First-principles data

Calculations on rhombohedral SrMgSe₂ (space group No. 166) with PET-OMat-S (machine-learned potential) yield a formation energy of -1.60 eV per atom.